Calculated properties

DFT (r2SCAN) run on a Si dangling bond (backed by two C and one N) near the interface of nitrided SiO2 on 4H-SiC(11-20), 0.6 Å into the 4H-SiC from interface 2, total charge +1, reaction: Si-H → bare Si + H in a nearby bond (remark: one path at one site in one model; an end point may not be fully relaxed; the same calculation in HSE06 missed its lab check) finished: energy of the transition state relative to the neutral passivated site alone and a hole at the valence edge of 4H-SiC = 2.39 eV, energy of the final state relative to the neutral passivated site alone and a hole at the valence edge of 4H-SiC = 2.21 eV